{"compound": "conversion of surface-bound H2O to surface-bound OH and one H adatom on Ru(10-15) with acac preadsorbed at an areal density of 1.8 nm⁻²", "system": "1.69 nm² cell, acac: acetylacetonate", "method": "rev-vdW-DF2", "remark": "this method missed its lab check on clean surfaces' barriers; the barrier may be far too high, as the path may not begin at the reactant's lowest pose", "activation barrier from the adsorbed reactant [eV]": 1.09, "reverse activation barrier from the separately adsorbed products [eV]": 1.58}
{"compound": "elementary step Pt(CH3)2(CO)2* → Pt(CH2)(CH3)(CO)2* + H* on the Si-terminated (011) surface of PtSi (axes b < a < c)", "method": "RPBE//rev-vdW-DF2", "remark": "the barrier may be too low, as DFT didn't follow the whole path; it probably has a faster way to split", "activation barrier from the adsorbed reactant [eV]": 0.82, "energy of the transition state relative to the gas-phase reactant [eV]": 0.62}
{"compound": "reaction Ti(N(CH3)2)2* → Ti(CH3NCH2)(N(CH3)2)* + H* on Si-terminated C54-TiSi2(111)", "method": "r2SCAN+rVV10//rev-vdW-DF2", "remark": "the same calculation in rev-vdW-DF2 missed its lab check; the barrier may be too low, as DFT didn't follow the whole path", "activation barrier from the adsorbed reactant [eV]": 0.96}
{"compound": "AlCl* → Al* + Cl* on Cu(111)", "method": "RPBE//rev-vdW-DF2", "activation barrier from the adsorbed reactant [eV]": 1.37, "energy of the transition state relative to the gas-phase reactant [eV]": -0.40}
{"compound": "dissociation of adsorbed RhCl(PF3)2 to adsorbed RhCl(PF3) and PF3 on the Rh(111) surface with NH preadsorbed at a coverage of 5.7 nm⁻²", "system": "surface cell area 1.57 nm²", "method": "optB88-vdW//rev-vdW-DF2", "remark": "the same calculation in rev-vdW-DF2 missed its lab check on clean surfaces' barriers; the barrier may be too high, as the path starts above the reactants' lowest state; an earlier saddle may be higher", "activation barrier from the adsorbed reactant [eV]": 0.71, "energy of the transition state relative to the gas-phase reactant [eV]": -2.52, "energy of the transition state less that on the clean surface, both relative to the gas [eV]": 0.74}
{"compound": "CHCHCHCHC* → CHCHCHCH* + C* on Si-terminated tetragonal MoSi2(112)", "method": "optB88-vdW//rev-vdW-DF2", "remark": "the same calculation in rev-vdW-DF2 missed its lab check; the surface itself rearranges; the barrier may be too low, as DFT didn't follow the whole path; the saddle is mainly another motion than the bond's breaking", "activation barrier from the adsorbed reactant [eV]": 2.30}
{"compound": "formation of cyclo[CCH2CH2CHCCHCH2CH]* and H* from cyclo[CCH2CH2CHCCH2CH2CH]* on the Ir(111) facet", "method": "RPBE//rev-vdW-DF2", "activation barrier from the adsorbed reactant [eV]": 0.40}
{"compound": "the reaction CH2CH* → CH2C* + H* on Al-terminated γ-TiAl(110)", "method": "r2SCAN+rVV10//rev-vdW-DF2", "remark": "the same calculation in rev-vdW-DF2 missed its lab check; the slab's lower magnetic state isn't used", "activation barrier from the adsorbed reactant [eV]": 0.32}
{"compound": "(CH3)3CN* → CH3C(CH2)(CH3)N* + H* on Mo(110) already carrying 7.1 × 10¹⁴ Cl adatoms/cm²", "system": "surface cell area 1.12 nm²", "method": "rev-vdW-DF2", "remark": "this method missed its lab check on clean surfaces' barriers; the layer rearranges into a higher form than its reference, and a lower one may exist", "activation barrier from the adsorbed reactant [eV]": 0.99, "reverse activation barrier from the separately adsorbed products [eV]": 0.46, "energy of the transition state less that on the clean surface, both relative to the gas [eV]": 1.38}
{"compound": "the reaction Mo(NH3)(CO)3* → Mo(NH2)(CO)3* + H* on Mo/N-terminated β-Mo2N(001)", "method": "RPBE//rev-vdW-DF2", "activation barrier from the adsorbed reactant [eV]": 1.34}
{"compound": "reaction Cu(dmap)2* → Cu(CH3N(CH3)CH2C(CH3)O)(dmap)* + H* on Al-terminated θ-CuAl2(001) precovered with 5.5 CH3 per nm²", "system": "1.83 nm² cell, dmap: 1-dimethylamino-2-propoxide", "method": "RPBE//rev-vdW-DF2", "remark": "the surface itself rearranges; the layer rearranges into a higher form than its reference, and a lower one may exist", "activation barrier from the adsorbed reactant [eV]": 2.02, "energy of the transition state relative to the gas-phase reactant [eV]": 1.49}
{"compound": "reaction Sc(Me-amd)* → Sc(CH3NC(CH3)NCH2)* + H* on Sc/Si-terminated ScSi(010) (axes c < a < b)", "system": "Me-amd: N,N'-dimethylacetamidinate", "method": "r2SCAN+rVV10//rev-vdW-DF2", "remark": "the same calculation in rev-vdW-DF2 missed its lab check; the program warned about an electronic state; the barrier may be too low, as DFT didn't follow the whole path", "activation barrier from the adsorbed reactant [eV]": 1.07}
{"compound": "the reaction CH3CHCH2* → CH3CHCH* + H* on Al/Co-terminated CoAl(110)", "method": "optB88-vdW//rev-vdW-DF2", "remark": "the same calculation in rev-vdW-DF2 missed its lab check", "activation barrier from the adsorbed reactant [eV]": 0.31, "energy of the transition state relative to the gas-phase reactant [eV]": -0.94}
{"compound": "AlH2(CH3)* dissociation to AlH2* + CH3* on Al3Ti(110)-Al", "method": "RPBE//rev-vdW-DF2", "activation barrier from the adsorbed reactant [eV]": 0.63, "energy of the transition state relative to the gas-phase reactant [eV]": -0.87}
{"compound": "reaction Co(tmeda)Cl2* → CoCl2* + tmeda* on Si-terminated CoSi2(111)", "system": "tmeda: tetramethylethylenediamine", "method": "rev-vdW-DF2", "remark": "this method missed its lab check; the barrier may be far too high, as the path may not begin at the reactant's lowest pose; only an estimate, as no saddle converged", "activation barrier from the adsorbed reactant [eV]": 0.31, "energy of the transition state relative to the gas-phase reactant [eV]": -1.66}
{"compound": "loss of a C atom from CHC* to the Si-terminated Mo3Si(110) surface, leaving CH* + C*", "method": "r2SCAN+rVV10//rev-vdW-DF2", "remark": "the same calculation in rev-vdW-DF2 missed its lab check", "activation barrier from the adsorbed reactant [eV]": 1.71}
{"compound": "elementary step CH3Cl* → CH3* + Cl* on the Si-terminated (011) surface of IrSi (axes b < a < c)", "method": "RPBE//rev-vdW-DF2", "activation barrier from the adsorbed reactant [eV]": 0.86, "energy of the transition state relative to the gas-phase reactant [eV]": 0.92}
{"compound": "decomposition of adsorbed CCHCCHCO to adsorbed CHCCHC and adsorbed CO on the Co(0001) surface", "method": "r2SCAN+rVV10//rev-vdW-DF2", "remark": "the same calculation in rev-vdW-DF2 missed its lab check; its magnetic state may differ from rev-vdW-DF2's", "activation barrier from the adsorbed reactant [eV]": 0.69}
{"compound": "elementary step CH3C(CH2)CH2* → CH3C(CH)CH2* + H* at the Al/Ni-terminated (110) surface of NiAl", "method": "rev-vdW-DF2", "remark": "this method missed its lab check", "activation barrier from the adsorbed reactant [eV]": 0.79}
{"compound": "surface reaction CH2N(a) → HCN(a) + H(a) on the N termination of ε-TaN(10-11)", "method": "rev-vdW-DF2", "remark": "this method missed its lab check", "activation barrier from the adsorbed reactant [eV]": 0.63}
{"compound": "elementary step Al(CH3CH(CH2)CH3)3F* → Al(CH3CH(CH2)CH3)2F* + CH3CH(CH2)CH3* over the Al-terminated (110) surface of Al3Ta", "method": "r2SCAN+rVV10//rev-vdW-DF2", "remark": "the same calculation in rev-vdW-DF2 missed its lab check; the barrier may be too low, as DFT didn't follow the whole path", "activation barrier from the adsorbed reactant [eV]": 0.63}